Calculated properties

Crystal  Space group  Method  Energy of formation [eV/atom]
Mg2YPO6  R3  HSE06  -2.8